Task: estimate the Boltzmann transport at a constant relaxation time (r²SCAN's bands fitted to HSE06's, with spin-orbit coupling) result for zinc carbodiimide (space group #122) (temperature: 600, bands: hse06, doping: 19).
Answer: CRTA Seebeck coefficient α at 600 K for 10¹⁹ cm⁻³ electron doping -355 uV/K, electron conductivity effective mass at 600 K and a carrier concentration of 10¹⁹ cm⁻³ 0.82 m_e, Fermi surface complexity factor at an electron concentration of 10¹⁹ cm⁻³ and 600 K 0.9, peak thermoelectric power factor (PF) for electrons at 600 K with a constant relaxation time of 10 fs 10.1 μW/(cm K²), maximum n-type power factor along the best axis at 600 K (τ = 10 fs) 10.3 μW/(cm K²) and n-type PF_best/PF_worst at 600 K and the optimal doping for the best axis 1.0

Q: What does Boltzmann transport at a constant relaxation time (r²SCAN's bands fitted to HSE06's, with spin-orbit coupling) give for magnesium germanium diphosphide (space group #122) (temperature: 600, bands: hse06, doping: 19)?
A: The CRTA Seebeck coefficient α at 600 K for 10¹⁹ cm⁻³ electron doping is -372 uV/K, the electron conductivity effective mass at 600 K and a carrier concentration of 10¹⁹ cm⁻³ is 0.42 m_e, the Fermi surface complexity factor at an electron concentration of 10¹⁹ cm⁻³ and 600 K is 3.1, the peak thermoelectric power factor (PF) for electrons at 600 K with a constant relaxation time of 10 fs is 32.4 μW/(cm K²), the maximum n-type power factor along the best axis at 600 K (τ = 10 fs) is 38.0 μW/(cm K²) and the n-type PF_best/PF_worst at 600 K and the optimal doping for the best axis is 1.4.

Q: What does Boltzmann transport at a constant relaxation time (r²SCAN's bands fitted to HSE06's, with spin-orbit coupling) give for InGa3Te4 (space group P63mc) (temperature: 600, bands: hse06, doping: 19)?
A: The CRTA Seebeck coefficient α at 600 K for 10¹⁹ cm⁻³ electron doping is -325 uV/K, the electron conductivity effective mass at 600 K and a carrier concentration of 10¹⁹ cm⁻³ is 0.32 m_e, the Fermi surface complexity factor at an electron concentration of 10¹⁹ cm⁻³ and 600 K is 2.7, the peak thermoelectric power factor (PF) for electrons at 600 K with a constant relaxation time of 10 fs is 17.4 μW/(cm K²), the maximum n-type power factor along the best axis at 600 K (τ = 10 fs) is 22.9 μW/(cm K²) and the n-type PF_best/PF_worst at 600 K and the optimal doping for the best axis is 3.6.

Q: What does Boltzmann transport at a constant relaxation time (r²SCAN's bands fitted to HSE06's, with spin-orbit coupling) give for CdZnGe$_2$P$_4$ (space group #82) (temperature: 600, bands: hse06, doping: 19)?
A: The CRTA Seebeck coefficient α at 600 K for 10¹⁹ cm⁻³ electron doping is -333 uV/K, the electron conductivity effective mass at 600 K and a carrier concentration of 10¹⁹ cm⁻³ is 0.30 m_e, the Fermi surface complexity factor at an electron concentration of 10¹⁹ cm⁻³ and 600 K is 3.3, the peak thermoelectric power factor (PF) for electrons at 600 K with a constant relaxation time of 10 fs is 54.1 μW/(cm K²), the maximum n-type power factor along the best axis at 600 K (τ = 10 fs) is 62.5 μW/(cm K²) and the n-type PF_best/PF_worst at 600 K and the optimal doping for the best axis is 1.5.

Q: What does Boltzmann transport at a constant relaxation time (r²SCAN's bands fitted to HSE06's, with spin-orbit coupling) give for LaRhSe$_3$ (space group #62) (temperature: 600, bands: hse06, doping: 19)?
A: The CRTA Seebeck coefficient α at 600 K for 10¹⁹ cm⁻³ electron doping is -490 uV/K, the electron conductivity effective mass at 600 K and a carrier concentration of 10¹⁹ cm⁻³ is 0.74 m_e, the Fermi surface complexity factor at an electron concentration of 10¹⁹ cm⁻³ and 600 K is 5.4, the peak thermoelectric power factor (PF) for electrons at 600 K with a constant relaxation time of 10 fs is 46.9 μW/(cm K²), the maximum n-type power factor along the best axis at 600 K (τ = 10 fs) is 68.7 μW/(cm K²) and the n-type PF_best/PF_worst at 600 K and the optimal doping for the best axis is 2.3.

Task: estimate the Boltzmann transport at a constant relaxation time (r²SCAN's bands fitted to HSE06's, with spin-orbit coupling) result for beta-GaS (space group P63/mmc) (temperature: 600, bands: hse06, doping: 19).
Answer: CRTA Seebeck coefficient α at 600 K for 10¹⁹ cm⁻³ electron doping -434 uV/K, electron conductivity effective mass at 600 K and a carrier concentration of 10¹⁹ cm⁻³ 0.51 m_e, Fermi surface complexity factor at an electron concentration of 10¹⁹ cm⁻³ and 600 K 4.9, peak thermoelectric power factor (PF) for electrons at 600 K with a constant relaxation time of 10 fs 41.7 μW/(cm K²), maximum n-type power factor along the best axis at 600 K (τ = 10 fs) 45.0 μW/(cm K²) and n-type PF_best/PF_worst at 600 K and the optimal doping for the best axis 1.3

Q: What does Boltzmann transport at a constant relaxation time (r²SCAN's bands fitted to HSE06's, with spin-orbit coupling) give for Bi$_2$Sb$_2$Te$_3$Se$_3$ (space group #160) (temperature: 600, bands: hse06, doping: 19)?
A: The CRTA Seebeck coefficient α at 600 K for 10¹⁹ cm⁻³ electron doping is -64 uV/K, the electron conductivity effective mass at 600 K and a carrier concentration of 10¹⁹ cm⁻³ is 0.34 m_e, the Fermi surface complexity factor at an electron concentration of 10¹⁹ cm⁻³ and 600 K is 1.0, the peak thermoelectric power factor (PF) for electrons at 600 K with a constant relaxation time of 10 fs is 4.4 μW/(cm K²), the maximum n-type power factor along the best axis at 600 K (τ = 10 fs) is 19.1 μW/(cm K²) and the n-type PF_best/PF_worst at 600 K and the optimal doping for the best axis is 1.0.

Task: estimate the Boltzmann transport at a constant relaxation time (r²SCAN's bands fitted to HSE06's, with spin-orbit coupling) result for CaZn$_2$P$_2$ (space group #164) (temperature: 600, bands: hse06, doping: 19).
Answer: CRTA Seebeck coefficient α at 600 K for 10¹⁹ cm⁻³ electron doping -413 uV/K, electron conductivity effective mass at 600 K and a carrier concentration of 10¹⁹ cm⁻³ 0.34 m_e, Fermi surface complexity factor at an electron concentration of 10¹⁹ cm⁻³ and 600 K 6.9, peak thermoelectric power factor (PF) for electrons at 600 K with a constant relaxation time of 10 fs 48.5 μW/(cm K²), maximum n-type power factor along the best axis at 600 K (τ = 10 fs) 69.5 μW/(cm K²) and n-type PF_best/PF_worst at 600 K and the optimal doping for the best axis 10.4